Computed values

| crystal | theory | conduction band step from the first layer to the second layer [eV] | theoretical band gap of the first layer [eV] | theoretical band gap of the second layer [eV] |
|---|---|---|---|---|
| β-Ga1.5In0.5O3/β-AlGa0.5In0.5O3 heterojunction on β-Ga1.5In0.5O3(010) | a dielectric-dependent hybrid + SOC | 0.544 | 4.401 | 5.004 |